First-principles data

I4/mmm WSi2(001) on I-4 ZnAl2Te4(100) was studied in r2SCAN+rVV10 with HSE06 band edges (remark: this method failed a lab check: a barrier's change between two metals on one substrate), where its Schottky barrier Φn equals 1.03 eV and its Schottky barrier Φp equals 1.17 eV.
Within r2SCAN+rVV10 with HSE06 band edges, orthorhombic Ag3Sn(100) on a trigonal barium zincate (0001) substrate (remark: this method failed a lab check: a barrier's change between two metals on one substrate) is found to have a Schottky barrier Φn of 1.73 eV and a Schottky barrier Φp of 2.25 eV.
Within r2SCAN+rVV10 with HSE06 band edges, body-centered cubic potassium(100) on an orthorhombic Ba2PdF6(100) substrate (remark: this method failed a lab check: a barrier's change between two metals on one substrate) is found to have a Schottky barrier Φn of 1.48 eV and a Schottky barrier Φp of 2.54 eV.
Within r2SCAN+rVV10 with HSE06 band edges, FeB-type zirconium monogermanide (001) on a hexagonal molybdenum ditelluride (0001) substrate (remark: this method failed a lab check: a barrier's change between two metals on one substrate) is found to have a Schottky barrier Φn of 0.291 eV and a Schottky barrier Φp of 0.917 eV.
face-centered cubic palladium(111) on an orthorhombic Ag2GeS3(100) substrate was studied in r2SCAN+rVV10 with HSE06 band edges (remark: this method failed a lab check: a barrier's change between two metals on one substrate), where its Schottky barrier Φn equals 0.436 eV and its Schottky barrier Φp equals 1.18 eV.
the 1L tungsten disulfide/Ta2Se interface was studied in r2SCAN+rVV10 with HSE06 band edges (remark: this method failed a lab check: a barrier's change between two contacts, against spectra), where its Schottky barrier Φn equals 0.238 eV and its Schottky barrier Φp equals 1.83 eV.
I4/mmm NbGa3(101) on P3121 GeO2(10-11) was studied in r2SCAN+rVV10 with HSE06 band edges (remark: this method failed a lab check: a barrier's change between two metals on one substrate), where its Schottky barrier Φn equals 0.832 eV and its Schottky barrier Φp equals 4.60 eV.
a film of sodium(110) on tetragonal zirconia-type zirconia(001) was studied in r2SCAN+rVV10 with HSE06 band edges, where its Schottky barrier Φn equals 0.570 eV.
monolayer MoSe2 on VSe2 was studied in r2SCAN+rVV10 with HSE06 band edges (remark: this method failed a lab check: a barrier's change between two contacts, against spectra), where its Schottky barrier Φn equals 1.21 eV and its Schottky barrier Φp equals 0.591 eV.
Within r2SCAN+rVV10 with HSE06 band edges, cubic ruthenium aluminide (110) on a γ-Sr2GeSe4(100) substrate, lattice match 2 (remark: this method failed a lab check: a barrier's change between two metals on one substrate) is found to have a Schottky barrier Φn of 1.12 eV and a Schottky barrier Φp of 1.52 eV.
body-centered cubic vanadium(110) on a rhombohedral gallium oxide (0001) substrate was studied in r2SCAN+rVV10 with HSE06 band edges (remark: this method failed a lab check: a barrier's change between two metals on one substrate), where its Schottky barrier Φn equals 0.438 eV and its Schottky barrier Φp equals 4.20 eV.
Within r2SCAN+rVV10 with HSE06 band edges, Fm-3m Pt(111) on R-3m RbLaS2(10-14), fit 4 (remark: this method failed a lab check: a barrier's change between two metals on one substrate) is found to have a Schottky barrier Φn of 1.42 eV and a Schottky barrier Φp of 2.00 eV.
a film of palladium(001) on polar orthorhombic hafnia-type hafnium oxide (110) was studied in r2SCAN+rVV10 with HSE06 band edges, where its Schottky barrier Φn equals 3.49 eV.
Fm-3m Pt(111) on R-3m RbLaO2(10-14), fit 3 was studied in r2SCAN+rVV10 with HSE06 band edges (remark: this method failed a lab check: a barrier's change between two metals on one substrate), where its Schottky barrier Φn equals 3.15 eV and its Schottky barrier Φp equals 1.59 eV.
Within r2SCAN+rVV10 with HSE06 band edges, tetragonal tantalum arsenide (103) on an α-CaF2(111) substrate (remark: this method failed a lab check: a barrier's change between two metals on one substrate) is found to have a Schottky barrier Φn of 3.32 eV and a Schottky barrier Φp of 6.18 eV.
Within r2SCAN+rVV10 with HSE06 band edges, hexagonal titanium(0001) on a cubic Ca3BiN(110) substrate (remark: this method failed a lab check: a barrier's change between two metals on one substrate) is found to have a Schottky barrier Φn of 0.449 eV.
Within r2SCAN+rVV10 with HSE06 band edges, Cu(001) on SiO2(110) (rutile structure) is found to have a Schottky barrier Φn of 3.42 eV. When Cu on SiO2 (amorphous) is measured, the Schottky barrier for electrons is 3.8 eV (film, metal Fermi level to SiO2 conduction band edge).
Within r2SCAN+rVV10 with HSE06 band edges, hexagonal tantalum disulfide (0001) on a cubic cadmium selenide (110) substrate (remark: this method failed a lab check: a barrier's change between two metals on one substrate) is found to have a Schottky barrier Φn of 1.06 eV and a Schottky barrier Φp of 0.326 eV.
face-centered cubic lead(110) on an orthorhombic indium(I) iodide (010) substrate was studied in r2SCAN+rVV10 with HSE06 band edges (remark: this method failed a lab check: a barrier's change between two metals on one substrate), where its Schottky barrier Φn equals 0.540 eV and its Schottky barrier Φp equals 0.876 eV.
orthorhombic ruthenium diboride (110) on an orthorhombic indium monosulfide (100) substrate was studied in r2SCAN+rVV10 with HSE06 band edges (remark: this method failed a lab check: a barrier's change between two metals on one substrate), where its Schottky barrier Φn equals -0.0886 eV and its Schottky barrier Φp equals 1.98 eV.
MgCu2-type YNi2(110) on a chalcopyrite-type zinc tin antimonide (110) substrate was studied in r2SCAN+rVV10 with HSE06 band edges (remark: this method failed a lab check: a barrier's change between two metals on one substrate), where its Schottky barrier Φn equals 0.310 eV and its Schottky barrier Φp equals 0.0518 eV.
Within r2SCAN+rVV10 with HSE06 band edges, face-centered cubic aluminum(100) on a triclinic Nb2Se9(001) substrate (remark: this method failed a lab check: a barrier's change between two metals on one substrate) is found to have a Schottky barrier Φn of 0.306 eV and a Schottky barrier Φp of 1.18 eV.
Within r2SCAN with hybrid band edges, amorphous La0.7Ta0.3O1.8 on 4H-SiC (remark: a learned potential made the glass; this method failed a lab check: barrier for electrons) is found to have a conduction band offset (CBO, La0.7Ta0.3O1.8 relative to 4H-SiC) of 0.429 eV.
Within r2SCAN+rVV10 with HSE06 band edges, tetragonal zirconium silicon selenide (001) on a silica(110) (I-42d) substrate (remark: this method failed a lab check: a barrier's change between two metals on one substrate) is found to have a Schottky barrier Φn of 2.87 eV and a Schottky barrier Φp of 4.95 eV.